First-principles data

La2Au3Cu [Pmm2, no. 25], Ni_Au (next to 3 Au), 1 in 12 | r2SCAN+rVV10 | density of states within about 0.4 eV of the Fermi level: 0.662 states/eV per atom
ZrTi3Ru2 [P4/mmm, no. 123] | SCAN | density of states within about 0.4 eV of the Fermi level: 0.719 states/eV per atom
CuAl2-type AgIn2, Hf_Ag, 1 in 8 | N12 | density of states within about 0.4 eV of the Fermi level: 0.436 states/eV per atom
La2VIr4Si3 [P-4m2] | DFT-LDA | density of states within about 0.4 eV of the Fermi level: 0.697 states/eV per atom | largest spin moment on one atom: 0.003 μB
TaPd6Bi [P4/mmm, no. 123], Cd_Pd (next to 8 Pd and 4 Ta), 1 in 24 | GGA-PBEsol | density of states within about 0.4 eV of the Fermi level: 0.640 states/eV per atom
Ca4PtBiO [I4mm, no. 107], S_O, 1 in 5 | GGA-PBEsol | density of states within about 0.4 eV of the Fermi level: 0.335 states/eV per atom
La6ZrO12 [R-3, no. 148], Zr_La^{×}, 38-atom cell | DFT-LDA | density of states within about 0.4 eV of the Fermi level: 0.925 states/eV per atom
MnCo3Al2 [P-3m1, no. 164], Ga_Al (site 3 of 3), 1 in 12 | HISS | density of states within about 0.4 eV of the Fermi level: 0.317 states/eV per atom | spin polarisation near the Fermi level: -37.97 % | net spin moment of the cell: 47.3 μB | largest spin moment on one atom: 3.801 μB
NiSn4 [P4/nbm] | GGA-PBEsol | density of states within about 0.4 eV of the Fermi level: 0.480 states/eV per atom
Hf2Fe12P7 [P-6, no. 174], Ta_Hf (18-fold site), 1 in 4 | r2SCAN meta-GGA (remark: doubtful) | density of states within about 0.4 eV of the Fermi level: 0.516 states/eV per atom | spin polarisation near the Fermi level: 30.99 % | net spin moment of the cell: 0.542 μB | largest spin moment on one atom: 2.015 μB
AuGa2 [I4/mmm, no. 139], under -1% of biaxial strain in the (001) plane | r2SCAN+D3(BJ) | density of states within about 0.4 eV of the Fermi level: 0.273 states/eV per atom
Ru2Co3Ni5 [P3m1, no. 156], Pt_Ni (site 4 of 5), 6.67% Pt | GGA-PBEsol | density of states within about 0.4 eV of the Fermi level: 1.273 states/eV per atom | spin polarisation near the Fermi level: -36.62 % | net spin moment of the cell: 21.65 μB | largest spin moment on one atom: 1.773 μB